Simulation summary

a-Si3N4 slab terminated by NH2 (4.3 nm⁻²) and NH (4.3 nm⁻²), reaction [C2H2N3]* + MoCl5 → Cl* + [C2H2N3]MoCl4 at a full inhibitor layer of 1,2,4-triazole (bound by triazole + NH2* → C2H2N3* + NH3; 3.4 per nm²), 1.16 nm² supercell, gas pressure 10 Pa; transition-state theory on HSE06-D3(BJ)//r²SCAN+rVV10 (remark: not checked against measurements; from a constrained structure, not a true saddle; its edge-sharing tetrahedra may be unusually reactive; one patch of a glass that a learned potential made; the slab has a lower form; with estimated vibrations); log10 of net reaction events per site per second at 250 °C, disregarding competing reactions: -12.2; log10 of net reaction events per site per second at 400 °C, disregarding competing reactions: -9.8; log10 of net reaction events per site per second at 550 °C, disregarding competing reactions: -8.4
amorphous SiO2 with 4.1 OH per nm², reaction O-H* + Ru(cymene)(chd) → O-Ru(chd)(cymene·H)* (Ru(cymene)(chd) = (1,3-cyclohexadiene)(p-cymene)ruthenium) at a full inhibitor layer of (dimethylamino)trimethylsilane (bound by SiMe3(NMe2) + H* → SiC3H9* + C2H7N; 2.8 per nm²), less one molecule per cell,, 1.45 nm² cell, gas at 10 Pa; transition-state theory on rev-vdW-DF2//r²SCAN+rVV10 (remark: not checked against measurements; one patch of a glass that a learned potential made; the product can fall back, so it assumes a further step that takes 1 s; the slab has a lower form; with estimated vibrations); log10 of net reaction events per site per second at 150 °C, disregarding competing reactions: -24.2; log10 of net reaction events per site per second at 250 °C, disregarding competing reactions: -22.7; log10 of net reaction events per site per second at 350 °C, disregarding competing reactions: -21.7
bare TiN(100), reaction Ru(tmm)(CO)3 → Ru(tmm)(CO)2* + CO* (Ru(tmm)(CO)3 = tricarbonyl(trimethylenemethane)ruthenium) at a full inhibitor layer of hexanethiol (bound by HexSH → C6H13S* + ½ H2; 5.6 per nm²), less one molecule per cell,, 1.78 nm² cell, gas at 10 Pa; transition-state theory on r²SCAN+rVV10 (remark: not checked against measurements; a higher saddle may lie on the way; from a constrained structure, not a true saddle; its electronic state is in doubt; the product can fall back, so it assumes a further step that takes 1 s; with estimated vibrations); log10 of net reaction events per site per second at 150 °C, disregarding competing reactions: -32.6; log10 of net reaction events per site per second at 250 °C, disregarding competing reactions: -28.9; log10 of net reaction events per site per second at 350 °C, disregarding competing reactions: -26.5
a-Al2O3 with an OH site density of 7.2 sites/nm², reaction O-[C3H9Si]* + MoF6 → O-MoF5* + [C3H9Si]F at a full inhibitor layer of (dimethylamino)trimethylsilane (bound by SiMe3(NMe2) + H* → SiC3H9* + C2H7N; 2.7 per nm²), 1.11 nm² supercell, gas pressure 10 Pa; transition-state theory on r²SCAN+rVV10 (remark: not checked against measurements; one patch of a glass that a learned potential made; the slab has a lower form; with estimated vibrations); log10 of net reaction events per site per second at 250 °C, disregarding competing reactions: -5.4; log10 of net reaction events per site per second at 400 °C, disregarding competing reactions: -4.5; log10 of net reaction events per site per second at 550 °C, disregarding competing reactions: -3.8
bare Ru(0001) surface, reaction [C2H5O]* + Hf(NEtMe)4 → NEtMe* + [C2H5O]Hf(NEtMe)3 (Hf(NEtMe)4 = tetrakis(ethylmethylamido)hafnium) at a full inhibitor layer of ethanol (bound by EtOH → C2H5O* + ½ H2; 5.7 per nm²), less one molecule per cell,, 1.57 nm² supercell, gas pressure 10 Pa; transition-state theory on optB88-vdW//r²SCAN+rVV10 (remark: not checked against measurements; an unconfirmed saddle; the separated products may be too high; the top may be a constrained point on the way into the layer; with estimated vibrations); log10 of net reaction events per site per second at 150 °C, disregarding competing reactions: -14.2; log10 of net reaction events per site per second at 250 °C, disregarding competing reactions: -12.8; log10 of net reaction events per site per second at 350 °C, disregarding competing reactions: -11.8
bare Cu(111) surface, reaction SiH4 → SiH3* + H*, 0.88 nm² supercell, gas pressure 10 Pa; transition-state theory on rev-vdW-DF2//r²SCAN+rVV10 (remark: this method missed its lab check on sticking probabilities; assumes that the H is carried off; the saddle may be that of another motion); log10 of net reaction events per site per second at 150 °C, disregarding competing reactions: 4.3; log10 of net reaction events per site per second at 250 °C, disregarding competing reactions: 3.9; log10 of net reaction events per site per second at 350 °C, disregarding competing reactions: 3.7; log10 of net reaction events per site per second at 450 °C, disregarding competing reactions: 3.5
bare Pt(111) surface, reaction Mo(cht)(CO)3 → Mo(cht)(CO)2* + CO* (Mo(cht)(CO)3 = tricarbonyl(cycloheptatriene)molybdenum), 1.07 nm² supercell, gas pressure 10 Pa; transition-state theory on optB88-vdW//r²SCAN+rVV10 (remark: r2SCAN+rVV10 missed its lab check on sticking probabilities; a lower, reacted state exists; crowded by its periodic images; its electronic state is in doubt; the adsorbed molecule has a nearly broken bond; the product can fall back, so it assumes a further step that takes 1 s); log10 of net reaction events per site per second at 150 °C, disregarding competing reactions: 1.1; log10 of net reaction events per site per second at 250 °C, disregarding competing reactions: 1.2; log10 of net reaction events per site per second at 350 °C, disregarding competing reactions: 1.3; log10 of net reaction events per site per second at 450 °C, disregarding competing reactions: 1.4
wurtzite CoO(0001) with 5.7 bridging OH per nm² (a model of cobalt's native oxide), carrying the product of MoCl5 → MoCl4* + Cl*, reaction MoCl4* + H2 → MoHCl3* + HCl, 1.40 nm² supercell, gas pressure 10 Pa; transition-state theory on rev-vdW-DF2//r²SCAN+rVV10 (remark: not checked against measurements; a lower path may exist; a spin crossing wasn't calculated; other bonds change too; the precursor's own reaction is doubtful; this method nearly closes the oxide's gap); log10 of net reaction events per site per second at 150 °C, disregarding competing reactions: -10.4; log10 of net reaction events per site per second at 250 °C, disregarding competing reactions: -7.4; log10 of net reaction events per site per second at 350 °C, disregarding competing reactions: -5.4; log10 of net reaction events per site per second at 450 °C, disregarding competing reactions: -4.0
a-HfO2 with an OH site density of 6.7 sites/nm², reaction [C6H13S]* + Hf(NMe2)4 → NMe2* + [C6H13S]Hf(NMe2)3 (Hf(NMe2)4 = tetrakis(dimethylamido)hafnium) at a full inhibitor layer of hexanethiol (bound by HexSH + OH* → C6H13S* + H2O; 4.2 per nm²), 1.19 nm² supercell, gas pressure 10 Pa; transition-state theory on optB88-vdW//r²SCAN+rVV10 (remark: not checked against measurements; from a constrained structure, not a true saddle; in the adsorbed product the ligand only bridges to the surface; one patch of a glass that a learned potential made; the constraint may raise the top; the products lie above the transition state; the separated products may be too high; with estimated vibrations); log10 of net reaction events per site per second at 150 °C, disregarding competing reactions: -21.9; log10 of net reaction events per site per second at 250 °C, disregarding competing reactions: -19.2; log10 of net reaction events per site per second at 350 °C, disregarding competing reactions: -17.4
OH-terminated a-WO3 (4.1 OH/nm²) as a model for tungsten native oxide, reaction O-H* + HfCp2Cl2 → O-Hf(C5H5)2Cl* + HCl (HfCp2Cl2 = dichlorobis(cyclopentadienyl)hafnium), 1.46 nm² supercell, gas pressure 10 Pa; transition-state theory on rev-vdW-DF2//r²SCAN+rVV10 (remark: this method missed its lab check on sticking probabilities; a lower path may exist; a structure isn't fully relaxed; one patch of a glass that a learned potential made); log10 of net reaction events per site per second at 150 °C, disregarding competing reactions: 1.2; log10 of net reaction events per site per second at 250 °C, disregarding competing reactions: 0.5; log10 of net reaction events per site per second at 350 °C, disregarding competing reactions: 0.1; log10 of net reaction events per site per second at 450 °C, disregarding competing reactions: -0.2
bare W(110) surface, reaction Ru(EtCp)2 → Ru(EtCp)* + EtCp* (Ru(EtCp)2 = bis(ethylcyclopentadienyl)ruthenium) at a full inhibitor layer of acetic acid (bound by AcOH → C2H3O2* + ½ H2; 7.4 per nm²), less one molecule per cell,, 1.48 nm² supercell, gas pressure 10 Pa; transition-state theory on optB88-vdW//r²SCAN+rVV10 (remark: not checked against measurements; from a constrained structure, not a true saddle; the final products' energy is unknown; the inhibitors move aside, over an unknown barrier; with estimated vibrations); log10 of net reaction events per site per second at 150 °C, disregarding competing reactions: -106.2; log10 of net reaction events per site per second at 250 °C, disregarding competing reactions: -86.2; log10 of net reaction events per site per second at 350 °C, disregarding competing reactions: -72.7
hydroxylated m-ZrO2(-111) with 4.5 × 10¹⁴ bridging OH/cm², reaction [C4H10O3P]H* + MoO2Cl2 → [C4H10O3P]MoO2Cl* + HCl at a full inhibitor layer of butylphosphonic acid (bound by BuPO3H2 + OH* → PC4H10O3* + H2O; 4.5 per nm²), 1.33 nm² supercell, gas pressure 10 Pa; transition-state theory on rev-vdW-DF2//r²SCAN+rVV10 (remark: not checked against measurements; a chelated product may be lower; an unconfirmed saddle; the reference layer relaxed to a lower form; the separated products may be too high; with estimated vibrations); log10 of net reaction events per site per second at 250 °C, disregarding competing reactions: -4.9; log10 of net reaction events per site per second at 400 °C, disregarding competing reactions: -3.9; log10 of net reaction events per site per second at 550 °C, disregarding competing reactions: -3.2
a-TiO2 with an OH site density of 4.1 sites/nm², reaction O-H* + Mo(cht)(CO)3 → O-Mo(CO)3(cht·H)* (Mo(cht)(CO)3 = tricarbonyl(cycloheptatriene)molybdenum), 1.46 nm² supercell, gas pressure 10 Pa; transition-state theory on optB88-vdW//r²SCAN+rVV10 (remark: r2SCAN+rVV10 missed its lab check on sticking probabilities; one patch of a glass that a learned potential made; the product can fall back, so it assumes a further step that takes 1 s); log10 of net reaction events per site per second at 150 °C, disregarding competing reactions: -3.6; log10 of net reaction events per site per second at 250 °C, disregarding competing reactions: -5.8; log10 of net reaction events per site per second at 350 °C, disregarding competing reactions: -7.4; log10 of net reaction events per site per second at 450 °C, disregarding competing reactions: -8.4
H/Si(110) (1 H on each first-layer Si), reaction AsH3 → AsH2* + H* (opening one of the surface's Si-Si bonds), 1.25 nm² supercell, gas pressure 10 Pa; transition-state theory on optB88-vdW//r²SCAN+rVV10 (remark: r2SCAN+rVV10 missed its lab check on sticking probabilities; the product can fall back, so it assumes a further step that takes 1 s; with estimated vibrations); log10 of net reaction events per site per second at 150 °C, disregarding competing reactions: -22.1; log10 of net reaction events per site per second at 250 °C, disregarding competing reactions: -17.5; log10 of net reaction events per site per second at 350 °C, disregarding competing reactions: -14.4; log10 of net reaction events per site per second at 450 °C, disregarding competing reactions: -12.8
Cl-terminated Si0.5Ge0.5(100)-(2×1) (one Cl per dimer atom), reaction SiH2Cl2 → SiH2Cl* + Cl* (opening one of the surface's Si-Ge bonds), 1.22 nm² supercell, gas pressure 10 Pa; transition-state theory on rev-vdW-DF2//r²SCAN+rVV10 (remark: this method missed its lab check on sticking probabilities; a lower path may exist; one random arrangement of the alloy; the product can fall back, so it assumes a further step that takes 1 s; with estimated vibrations); log10 of net reaction events per site per second at 150 °C, disregarding competing reactions: -27.0; log10 of net reaction events per site per second at 250 °C, disregarding competing reactions: -24.3; log10 of net reaction events per site per second at 350 °C, disregarding competing reactions: -22.5; log10 of net reaction events per site per second at 450 °C, disregarding competing reactions: -21.2
a-Ta2O5 with an OH site density of 4.7 sites/nm², reaction O-H* + Mo(NtBu)2(NMe2)2 → O-Mo(NtBu)(NHtBu)(NMe2)2* (Mo(NtBu)2(NMe2)2 = bis(tert-butylimido)bis(dimethylamido)molybdenum), 1.27 nm² supercell, gas pressure 10 Pa; transition-state theory on ωB97M-V//r²SCAN+rVV10 (remark: r2SCAN+rVV10 missed its lab check on sticking probabilities; a lower, reacted state exists; crowded by its periodic images; one patch of a glass that a learned potential made; the product can fall back, so it assumes a further step that takes 1 s; the slab has a lower form; with estimated vibrations); log10 of net reaction events per site per second at 150 °C, disregarding competing reactions: -2.0; log10 of net reaction events per site per second at 250 °C, disregarding competing reactions: -1.7; log10 of net reaction events per site per second at 350 °C, disregarding competing reactions: -3.7; log10 of net reaction events per site per second at 450 °C, disregarding competing reactions: -5.6